Simulation summary

PBEsol+D3 predicts that tetragonal AlGa2ZnBa [I-4m2, no. 119] has a density of states within about 0.2 eV of the Fermi level of 0.333 states/eV per atom.